Simulation summary

When few-layer MoS2 (N = 6) with AbA BcB CaC BcB CaC AbA stacking (stacking written from the bottom layer up, anion sites capitalized) is calculated with HSE06 on r2SCAN+rVV10 geometries (remark: not checked against measurements), the share of the CBM partial charge density in layer 5 from the bottom is 0.00 % and the share of the CBM partial charge density in layer 6 from the bottom is 0.00 %.

When a 6-layer stack of WS2 in AbA BcB CaC AbA CaC AbA stacking (sites lettered from the bottom, anions in capitals) is calculated with HSE06 on r2SCAN+rVV10 geometries (remark: not checked against measurements), the share of the CBM partial charge density in layer 5 from the bottom is 0.00 % and the share of the CBM partial charge density in layer 6 from the bottom is 0.00 %.